1. cubic K2SeBr6 (Fm-3m): r2SCAN+rVV10 electric field gradient V_zz at K 0.00 ×10²¹ V/m², electric field gradient V_zz at Se 0.00 ×10²¹ V/m², electric field gradient V_zz at Br 46.3 ×10²¹ V/m², EFG asymmetry parameter η at the Br site 0.00, abs(C_Q) for Br 346 MHz, highest-frequency Br NQR line 173 MHz
2. tetragonal Ca-Rh-Ga compound CaRh2Ga2 (I4/mmm): r2SCAN electric field gradient V_zz at Ga 2.02 ×10²¹ V/m², EFG asymmetry parameter η at the Ga site 0.00, abs(C_Q) for Ga 8.34 MHz, highest-frequency Ga NQR line 4.17 MHz